## Sn₂Co₂Cu in Pmma, no. 51
GGA-PBEsol results
unit-cell edge length a: 5.162 Å
length of lattice vector b: 4.064 Å
lattice constant c: 7.085 Å

## Al₅ScN₆ in P3m1, no. 156, germanium-on-aluminum substitution (site 1 of 5), on 1 of 20 sublattice sites
HSE results
unit-cell edge length a: 3.155 Å
lattice constant c: 15.40 Å
mean distance between the dopant and its 4 nearest neighbours: 1.882 Å
per-atom volume change ΔV/V0: 0.649 %

## PuBr3 in Cmcm, Cd substituting for Pu, 1 in 6
rVV10 results
unit-cell edge length a: 4.030 Å
length of lattice vector b: 12.72 Å
lattice constant c: 9.238 Å
mean distance between the dopant and its 8 nearest neighbours: 3.017 Å
per-atom volume change ΔV/V0: -1.356 %

## NiCa₆Sb₂ in P-62m, no. 189
r²SCAN results
unit-cell edge length a: 8.300 Å
lattice constant c: 4.468 Å

## zinc telluride in P6₄22, no. 181, mercury-on-zinc substitution, on 1 of 12 sublattice sites
r²SCAN results
unit-cell edge length a: 4.319 Å
lattice constant c: 9.771 Å
mean distance between the dopant and its 4 nearest neighbours: 2.843 Å
per-atom volume change ΔV/V0: 1.788 %

## rubidium pentafluoroantimonate in Cmcm, no. 63, magnesium-on-antimony substitution, on 1 of 4 sublattice sites
HSE results
unit-cell edge length a: 6.421 Å
length of lattice vector b: 14.74 Å
lattice constant c: 6.720 Å
mean distance between the dopant and its 5 nearest neighbours: 2.002 Å
per-atom volume change ΔV/V0: -1.189 %

## zinc aluminate spinel in Fd-3m, no. 227, phosphorus-on-oxygen substitution, on 1 of 16 sublattice sites
r²SCAN results
unit-cell edge length a: 8.229 Å
mean distance between the dopant and its 4 nearest neighbours: 2.262 Å
per-atom volume change ΔV/V0: 5.651 %

## NbAlCN in P3m1, no. 156, oxygen-on-carbon substitution, on 1 of 9 sublattice sites
r²SCAN results
unit-cell edge length a: 3.228 Å
lattice constant c: 5.506 Å
mean distance between the dopant and its 4 nearest neighbours: 2.047 Å
per-atom volume change ΔV/V0: -0.997 %